First-principles data

Within MACE-MPA-0 (machine-learned potential), Ti3Co2Ga (P4/mmm) (remark: without LO-TO splitting) is found to have a maximum zone-center phonon frequency (no LO-TO splitting) of 281 cm-1. full-Heusler SnCo2Mn ((001)-plane biaxial strain: +3%) was studied in PBEsol+DMFT, where its calculated band gap Eg equals 0.00 eV. Ti3O (R-3c) was studied in DFT (PBEsol), where its density of states within about 0.4 eV of the Fermi energy equals 0.738 states/eV per atom and its highest zone-center phonon frequency of the computed cell equals 555.7 cm-1. rhombohedral ZnCuIrSr (R3m) was studied in DFT (PBEsol), where its lattice parameter a equals 4.298 Å, its c equals 15.56 Å, its density equals 8.180 g cm⁻³ and its mean nearest-neighbour distance equals 2.594 Å. Within PET-OMat-S (machine-learned potential), tetragonal SnCu2Au (I-4m2) is found to have a volume per atom of 16.2 Å³ per atom. monoclinic TaLuS4 (C2/c) (+0.5% [001] uniaxial strain) was studied in HSE06 hybrid DFT (remark: without LO-TO splitting), where its maximum zone-center phonon frequency (no LO-TO splitting) equals 444 cm-1. Within DFT (PBEsol), LiKHgTe (F-43m) (remark: doubtful: the cell is unstable against strain in DFT) is found to have an elastic stiffness constant C11 of 41.51 GPa, an elastic stiffness constant C12 of 12.43 GPa and an elastic stiffness constant C44 of -12.41 GPa. Within DFT (PBEsol), anti-K2NiF4-type Ca4Sb2O is found to have a min. optical phonon freq. at Γ (imag. as negative) of 75.32 cm-1. Within MACE-MPA-0 (machine-learned potential), rhombohedral BeK2RbCsAs2 (R3m) is found to have a volume per atom of 38.8 Å³ per atom. Within r²SCAN+D3(BJ), OsO4 (I-42m) (at 6 GPa) is found to have a min. optical phonon freq. at Γ (imag. as negative) of 179.1 cm-1. Within r2SCAN meta-GGA, orthorhombic PbGe3Si (Imm2) (+1.5% [010] uniaxial strain) is found to have a volume per atom of 25.6 Å³ per atom. Within SOGGA11, orthorhombic Pd5CoGeSi2 (Amm2) is found to have a volume per atom of 14.6 Å³ per atom. Within r2SCAN meta-GGA, Sc4Al3N7 (R3m) is found to have a min. optical phonon freq. at Γ (imag. as negative) of 100.1 cm-1, a mean electronic dielectric constant ε∞ of 7.736 and a n_avg (long-wavelength limit, mean over directions) of 2.781. Within r2SCAN meta-GGA, tetragonal RhCaSi3 (I4mm) is found to have a density of states within about 0.2 eV of the Fermi energy of 0.366 states/eV per atom, an isotropically averaged Drude plasma energy of 4.483 eV, a Drude plasma frequency for light polarized in the basal plane of 4.303 eV, a c-axis unscreened plasma energy of 4.823 eV, a ρ0λ averaged over transport directions of 15.32 10⁻¹⁶ Ω m² and a resistivity–mean free path product in the basal plane of 16.27 10⁻¹⁶ Ω m². Within DFT (PBEsol), trigonal Al3CuPt2 (P-3m1) is found to have a formation energy per atom of -0.77 eV atom⁻¹. Mg3ZnS2SeTe (Pm) was studied in PET-OMat-S (machine-learned potential), where its bulk elastic modulus equals 48 GPa.